CaIrZn [Cmcm, no. 63] | r²SCAN | volumetric mass density 8.51 g/cm³ | E_compound − E_competing phases 67 meV/atom | cohesive energy per atom 4.00 eV per atom | density of states at the Fermi level 0.44 per eV per atom
Sr2CaSc2O6 [I4/mmm, no. 139] | r²SCAN | net spin moment 0.00 μB per atom
Ni(NO3)2 [P-1, no. 2] | r2SCAN+U+rVV10 | max. atomic moment 1.71 Bohr magnetons | saturation magnetic polarisation Js 0.00 T | magnetic energy difference ΔE = E_other − EFM (lowest-energy other order) -3 meV per magnetic atom
Cs7LiPt4Br8Cl16 [Cmm2, no. 35] | HSEsol | formation energy from the elements -1.31 eV per atom
Ni2Pd6CuAu3Al6 [Cm, no. 8] | r²SCAN | shear modulus 43 GPa | Young's modulus 120 GPa
NiThO [Cmcm] | GGA-PBEsol | bulk modulus 122 GPa
La3ScZrN5 [P2/m, no. 10] | r²SCAN | formation energy from the elements -1.66 eV per atom
IrSn2 [Im-3m, no. 229] | r²SCAN | volumetric mass density 11.63 g/cm³ | cohesive energy per atom 4.65 eV per atom | density of states at the Fermi level 0.536 per eV per atom
NaTaS2 [P-6m2, no. 187], (0001) slab, differently terminated | r²SCAN (remark: may be polar) | E_surf 1.05 J m⁻²
LiMgOF [P4/nmm, no. 129], (001) slab | r²SCAN | E_surf 0.48 J m⁻²
LiHTeO4 [Pc, no. 7] | HSE | theoretical direct band gap 4.48 eV
Co5Ge2Bi [P6_3/mmc, no. 194] | r2SCAN+rVV10 | formation energy from the elements 0.10 eV per atom
CuInSi2P4 [I-42m], (110) surface | r2SCAN+rVV10 (remark: may be polar) | E_surf 1.02 J m⁻²
Nb2O5 [P4_2/m, no. 84] | BEEF-vdW | net spin moment 0.00 μB per atom
MnAu6Al2 [C2/m, no. 12] | r²SCAN | bulk modulus 135 GPa
Ca2MgPd13Si2 [P4/mmm] | r²SCAN | bulk modulus 135 GPa
Cs2Ir5O10 [C2/m, no. 12] | r²SCAN | formation energy from the elements -1.00 eV per atom
Ca5Ga6O14 [Cm] | r²SCAN | bulk modulus 103 GPa
Lu3Y3Ni2 [Amm2, no. 38] | r²SCAN (remark: the magnetic order is undecided) | max. atomic moment 0.15 Bohr magnetons | saturation magnetic polarisation Js 0.12 T | magnitude of the spin polarisation P at the Fermi energy 7 % | magnetic energy difference ΔE = E_other − EFM (lowest-energy other order) 1.4 meV per magnetic atom
Hf5Te3 [P6_3/mcm, no. 193], (11-21) slab | r²SCAN | E_surf 0.25 J m⁻²
ZnInAlSnN4 [P21] | G0W0 with spin-orbit coupling | theoretical bandgap 2.22 eV
ZnO [Cmcm, no. 63], (001) slab | r²SCAN | E_surf 0.75 J m⁻²
ScNi4In [F-43m] | r²SCAN | bulk modulus 164 GPa
Li2Al2W3TeO16 [P1, no. 1] | r²SCAN | clamped-ion permittivity ε∞ computed with the r2SCAN functional 4.22